Computed values

MACE-MPA-0 (machine-learned potential) predicts that the (100) surface of SrMgAg5 (space group I-4m2) (thickness t = 7.2 Å) has a surface energy of 0.7 J/m².
PBEsol gives NaCaNi4In4 (space group P-1) a longitudinal speed of sound in a polycrystal of 3.949 km/s, a transverse speed of sound in a polycrystal of 1.976 km/s and an elastic Debye temperature of 245.2 K.
LDA gives a neutral Ga vacancy (site 2 of 3) in Y2MnNi3Ga4 (space group P-4m2) (30-atom cell) a density of states within about 0.4 eV of the Fermi level of 0.701 states/eV per atom, a spin polarisation near the Fermi level of -6.87 % and a largest spin moment on one atom of 3.567 μB.
PBEsol predicts that the (100) surface of RuIr2Co (space group I4/mmm) (3.7 Å film) (remark: doubtful: the cells may be in different spin or electronic states, so their differences needn't come from the stated change) has a spin polarisation near the Fermi level of -11.29 % and a largest spin moment on one atom of 1.217 μB.
PBEsol predicts that the (100) surface of SrSnS2 (space group Pmn21) (thickness t = 6.2 Å) has a mean distance to the nearest neighbour of 2.721 Å, a distance between the film's outermost nuclei of 4.076 Å and a shortest distance between two atoms of 2.614 Å.
HSE06 predicts that a neutral C vacancy (next to 1 Ge and 3 Si) in Ge5Si5C2 (space group P1) (24-atom cell, from the pure elements) (remark: doubtful: it includes the strain energy of another functional's geometry) has a formation energy of -0.6 eV.
HSE06 predicts that a neutral silicon vacancy defect (5-fold site) in CaCu4Si3 (space group P4/mmm) (32-atom supercell) has a density of states within about 0.4 eV of the Fermi level of 0.275 states/eV per atom.
LDA predicts that S substituting for Te in CuSbTe (space group P213) (1 in 8) has a density of states within about 0.4 eV of the Fermi level of 0.495 states/eV per atom.
PBEsol gives rock-salt ThN (space group Fm-3m) a formation energy of -1.7 eV per atom. When it is measured, the formation enthalpy is -93.5 kcal/mol (single crystal, 298 K).
HSE06 gives a barium substitutional on potassium (12-fold site) in K3ScV2O8 (space group P-3m1) (dopant: Ba, 11.1%) (remark: doubtful: a hybrid seldom loses a moment, so this one has probably kept a false state from its start) a theoretical widest gap near the Fermi level of 4.691 eV, a theoretical gap between filled and empty levels of 0.000 eV, a net spin moment of the cell of 0.000 μB and a largest spin moment on one atom of 0.000 μB.
AM05 gives ordered TiMo0.5W0.5Ag3Al3 (space group Fmmm) (remark: doubtful: it includes the strain energy of another functional's geometry) a formation energy of 0.1 eV per atom.
TASK predicts that a bromine substitutional on oxygen (site 2 of 2) in Sc3AlO6 (space group R-3) (substituted fraction x = 1/24) has a net spin moment of the cell of 1 μB and a largest spin moment on one atom of 0.345 μB.